Computed values

crystal  space group  system  theory  remark  result
adsorbate-free Co(0001)  -  surface Co atom (bonded to 9 Co, and to 3 C of the adsorbate; level with the adsorbate-free surface's top heavy atom) beside intact adsorbed Mo(C6H6)2, coverage 1.19 per nm²  r²SCAN+rVV10  partly dissociated, with a bond stretched by over 18%  shortest Co–Co bond 2.40 Å; longest Co–Co bond length 2.58 Å; shortest surface–adsorbate Co–C distance 1.94 Å; longest Co–C bond length to the adsorbate 2.28 Å
amorphous In-Ga oxide (In:Ga = 2:1)  -  In atom (neighbours O at 2.16, 2.19, 2.24, 2.24 and 2.29 Å; H at 1.89 Å; nearest metal In at 3.29 Å; 1.89 Å from the defect) at an O vacancy holding one H (charge +1; as H on metal; the missing O was bonded to 4 In; nearest metals In at 2.0 Å, In at 2.2 Å, In at 2.3 Å, In at 2.6 Å and In at 3.6 Å)  LAK on r²SCAN geometries  such values missed their lab check, which had only other elements; a learned potential made the glass  QCC C_Q for In-115 80 MHz; η_Q 0.33
WC (tungsten carbide)  P-6m2, no. 187  copper atoms randomly occupying tungsten lattice sites, 2.9 per 100 lattice sites, or 6% of the W sites  r²SCAN on PBEsol geometries  -  electronic density of states at the Fermi energy, N(E_F) 0.20 states/(eV atom)
Eu-substituted polar orthorhombic HfO₂ with Eu on 12.5% of cation sites and 3.12% of the O sites vacant to compensate it  -  stress-free, one quasi-random Hf28Eu4O62 cell, uniform polarization reversal with oxygen crossing the cation planes, through Pbcm  r²SCAN+rVV10  -  mean anion travel with respect to the cation sublattice 0.754 Å; effective charge of an anion over its travel -2.02 e
amorphous In-Ga-Zn oxide (In:Ga:Zn = 1:3:6)  -  In atom (with a share of the trapped electrons; neighbours O at 2.18, 2.18, 2.28 and 2.34 Å; nearest metal In at 3.16 Å; 2.04 Å from the defect) at an O vacancy (charge 0; the missing O was bonded to 3 In and 1 Zn; nearest metals In at 2.0 Å, Zn at 2.4 Å, In at 2.5 Å, In at 2.5 Å and In at 3.0 Å)  HSE06 ΔSCF on r²SCAN geometries  not checked against measurements; a learned potential made the glass; it may ionize in a larger cell  core-electron binding energy shift ΔCEBE of In 3d from the In mean in the defect-free film -0.68 eV
zero-bias MIM junction of FE Hf₀.₅Zr₀.₅O₂(001) (Pca2_1) with W(110) on both sides  -  8 cation planes thick, ordered alloy, bcc W strained to fit the film, abrupt single-domain model, polarization counted from cubic fluorite, with Ti in place of the metal of the electrode's first plane at its top interface, polarized toward the top interface  RPBE on r²SCAN+rVV10 geometries  not checked against measurements; a band edge is near the Fermi level in r2SCAN+rVV10, so carriers may spill into the film  out-of-plane electric field in the film (negative when opposite to the polarization) -5.4 MV/cm
additional O atom in a-Ru₈₀P₂₀  -  in one cell, at the most stable site, with nearby atoms Ru 1.97, Ru 2.01, Ru 2.01, Ru 2.04 Å away, without zero-point energy  RPBE on rescaled r²SCAN geometries  not checked against measurements; a learned potential made the glass  energy of solution per solute atom at the most favorable site with respect to gas-phase triplet O₂ -0.07 eV
additional H atom in a-TaC  -  in one cell, at the most stable site, with nearby atoms Ta 1.93, Ta 2.00, Ta 2.05 Å away  DFT (r2SCAN)  a learned potential made the glass  atoms-in-molecules (AIM) net charge on the H atom -0.62 e; approximate partial atomic volume of hydrogen 3.1 Å^3; largest single-atom displacement in the host matrix (species: Ta) 0.25 Å
Cl-terminated Si₀.₅Ge₀.₅(100)-(2×1) (one Cl per dimer atom)  -  N atom (bonded to 2 H and C, and to Si of the surface; donating 2 H bonds to Cl) of intact adsorbed aniline, coverage 0.82 per nm²  HSE06 ΔSCF on r²SCAN+rVV10 geometries  not checked against measurements; one random arrangement of the alloy  N 1s BE shift (ref. N bonded to 2 H and C in PhNH2 gas) 1.00 eV
reactant complex of the gas-phase abstraction Ru(MeCp)2 + O → Ru(cyclo[C(CH2)CHCHCHCH])(MeCp) + OH  -  triplet  PW6B95-D3(BJ)//ωB97X-D3(BJ)  not checked against measurements  H_rel (298 K, separated reactants as zero) -46.1 kJ/mol
indium gallium oxide (amorphous, 1 In per 5 Ga)  -  In atom (bonded to 5 O; 3.48 Å from the defect) at an O vacancy (charge +2; the missing O was bonded to 3 Ga; nearest metals Ga at 2.2 Å, Ga at 2.6 Å, Ga at 2.9 Å, Ga at 3.1 Å and Ga at 3.1 Å)  DFT (r2SCAN)  not checked against measurements; a learned potential made the glass; without the cell's charged background, about 0.2 eV higher per unit of positive charge; with the core hole its sign may differ  initial-state indium 1s core-electron binding energy minus its mean value in the film without defects 0.46 eV; initial-state contribution to the In 1s binding energy shift, referenced to the same atom with no defect present -0.05 eV
homogeneous gas reaction in which AlH(CH₃)₂ and SiH₄ swap ligands to yield AlH₂(CH₃) and SiH₃CH₃  -  -  ωB97X-D3(BJ)  -  R_Al–C (reacting bond in reactant 1) 1.95 Å; Mayer bond order in reactant 1 of the Al–C bond involved in the reaction 1.06; Hirshfeld partial charge on the Al atom of the first reactant 0.55 e; bond distance d(Si–H) (reactant 2, reacting bond) 1.48 Å; Si-H Mayer BO (reacting bond, reactant 2) 0.96; q_Hirshfeld(Si) in reactant 2 0.29 e
reaction Mo(C6H6)2(g) + 3 SiH2Cl2(g) → MoSi2(s) + 2 C6H6(g) + SiCl2(g) + H2(g) + 4 HCl(g)  -  -  optB88-vdW//rev-vdW-DF2  this method missed its lab check, putting depositions too far uphill  ΔE_elec of reaction 1.73 eV; reaction Gibbs energy at 200 °C with all gaseous species at partial pressures of 1 bar -0.89 eV; reaction Gibbs energy at 300 °C with all gaseous species at partial pressures of 1 bar -1.40 eV; reaction Gibbs energy at 400 °C with all gaseous species at partial pressures of 1 bar -1.92 eV
rs-CaO (16-f.u. supercell, 2 Ca replaced with Mg)  -  one quasi-random cell, stress-free, space group Fmmm, pseudocubic axes a ≤ b ≤ c  DFT (PBEsol)  the same calculation in PBEsol on the r2SCAN+rVV10 structure missed its lab check  ion-clamped dielectric constant in the a direction 3.82; ε_∞ (E ∥ b) 3.82; electronic (ion-clamped) permittivity along c 3.82
TiSi2  Cmcm  He migration by the interstitial mechanism  RPBE on rescaled r²SCAN geometries  not checked against measurements; reaching this path from the most stable site may cost more  migration energy E_m along [001] excluding zero-point energy 0.84 eV; activation energy for migration parallel to [001] including r2SCAN zero-point energy 0.79 eV
CdTe (cadmium telluride)  -  phosphorus–phosphorus complex (P_Te–P_Te), charge +2, C1 symmetry  HSE06 at r²SCAN's lattice  -  P–P bond length at the defect (64-site supercell, single k-point) 2.211 Å